First-principles data

- F6 Li2 Pa1 [No. 162]: r²SCAN net moment 0.1 μB/atom
- P1 Sc1 Se1 [No. 62]: r²SCAN interband ε2 (3 eV) 18, interband ε2 (5 eV) 13
- Fe1 Mn1 Ru1 V1 [No. 216]: r²SCAN reflectance (450 nm) 64 %, reflectance (550 nm) 64 %, reflectance (633 nm) 62 %, reflectance (650 nm) 62 %
- Ca5 Se6 Sn1 [No. 12]: r²SCAN+rVV10 shifted to the HSE06 gap refractive index at long wavelengths 2.48, electronic permittivity 6.13, refractive index at 589 nm 2.65, birefringence at long wavelengths 0.002, birefringence at 589 nm 0.004, onset of direct absorption at 1 per μm 3.09 eV
- C12H10CuN2O8 [P-1]: r²SCAN+rVV10 theoretical least direct gap 1.71 eV
- Ag2 S6 Ti2 Zr1 [No. 162]: HSE06 sizes of the largest moments within atomic spheres (Ti) 0.77 μB
- H5 Nd1 Os1 [No. 63]: r²SCAN shifted to the HSE06 gap refractive index at 589 nm (along a) 2.77, refractive index at 589 nm (along b) 2.75, refractive index at 589 nm (along c) 3.26
- LaAg6Zn2 [P4/mmm]: r²SCAN colour CIELAB (L*) 89, colour CIELAB (a*) 1, colour CIELAB (b*) 3, colour CIELAB (C*) 3
- Ac1 Fe1 O6 Po1 [No. 163]: r²SCAN+U distance to the next valence band of its spin 0.00 eV
- P1 Pd4 Si1 [No. 62]: r²SCAN unscreened plasma energy of free electrons 3.30 eV, least unscreened plasma energy over polarisations 2.94 eV, lowest plasmon 18.17 eV, sunlight absorbed by an opaque piece 44 %, daylight through a 10 nm film 24 %, width of hyperbolic range 0.00 eV
- Al1 Ru4 Sc3 [No. 47]: r²SCAN resistivity times mean free path along worst axis 11.4 ×10⁻¹⁶ Ω m²
- Au2 Cu1 Zn4 [No. 166]: r²SCAN interband ε2 (0.5 eV) 92, interband ε2 (0.75 eV) 72, interband ε2 (1 eV) 42, interband ε2 (1.25 eV) 27, interband ε2 (1.5 eV) 17, interband ε2 (2 eV) 6.4
- LaHfAuAs3 [P21/m]: r²SCAN mean Bader basin volume (La) 21.9 Å³, mean Bader basin volume (Hf) 13.9 Å³, mean Bader basin volume (Au) 21.6 Å³, mean Bader basin volume (As) 26.9 Å³
- Ce1 La2 Li3 S6 [No. 12]: r²SCAN site moments (Ce) 0.99 μB
- Ag3 Cu1 O8 Pd3 [No. 12]: r²SCAN+U mean Bader charge (Ag) 0.58 e, mean Bader charge (Cu) 1.24 e, mean Bader charge (Pd) 1.42 e, mean Bader charge (O) -0.90 e
- K2ZnP2O7 [P42/mnm]: HSE06 theoretical least direct gap 6.26 eV, theoretical band gap with spin-orbit coupling 6.26 eV
- W5RuIr6 [Immm]: r²SCAN unscreened plasma energy of free electrons 5.02 eV, least unscreened plasma energy over polarisations 4.48 eV, sunlight absorbed by an opaque piece 35 %, daylight through a 10 nm film 12 %, width of hyperbolic range 0.00 eV, mean interband ε2 from 800 to 2500 nm 61
- Bi2 Fe1 O6 Sn1 [No. 14]: r²SCAN+U largest spin moment within a sphere 3.45 μB, mean spin splitting in the top 1 eV of filled states 0.026 eV, mean spin splitting in the bottom 1 eV of empty states 0.045 eV, best other order less best altermagnet 1.3 meV per magnetic atom
- Ge1 O6 Rb4 Si1 [No. 8]: r²SCAN hole mass (at 12° from a) 34 m_e
- CaIr3Ge7 [R-3c]: r²SCAN states at Fermi level with spin-orbit coupling 0.28 per eV per atom
- Ba3InP3 [Pnma]: HSE06 theoretical band gap 1.2 eV
- Co1 Ge2 Sr1 [No. 63]: r²SCAN electrons per atom (filled shells, Co 3d) 8.0, band centre from the Fermi level (filled shells, Co 3d) -1.52 eV, electrons per atom (filled shells, Ge 4s) 1.5, band centre from the Fermi level (filled shells, Ge 4s) -8.59 eV, electrons per atom (filled shells, Ge 4p) 3.1, band centre from the Fermi level (filled shells, Ge 4p) -2.73 eV
- Ce2 In1 Pd2 [No. 127]: r²SCAN density 8.57 g/cm³
- PmGaTeO6 [P-31c]: HSE06 (remark: 4f levels left out) theoretical band gap 5.3 eV